Computed values

* K4As2O7 (C2/c): r²SCAN field gradient Vzz (As) 15.8 ×10²¹ V/m², field gradient's asymmetry (As) 0.09, quadrupole coupling size (As) 119 MHz, highest NQR line (As) 59.5 MHz
* Ba2In4GaSn3 (P-4m2): r²SCAN absorption of a small sphere in water (400 to 700 nm) 12 μm²/μm³, absorption of a small sphere in water (700 to 1350 nm) 4.8 μm²/μm³